Calculated properties

Task: estimate the rev-vdW-DF2 result for Zr2CBr2 MXene.
Answer: mean atomic volume 20.0 A^3/atom

Task: estimate the rev-vdW-DF2 result for SrCu [P63/mmc].
Answer: calculated band gap Eg 0.00 eV

Q: What does r2SCAN+rVV10 give for Ta2BS2 [P-3m1, No. 164] (anion: S)?
A: The hydrolysis energy (forming H2S) is -1.20 eV per H₂O.

Task: estimate the r2SCAN result for LaNi2Al3 [Cmcm].
Answer: intrinsic resistivity at 300 K 23.1 micro-ohm cm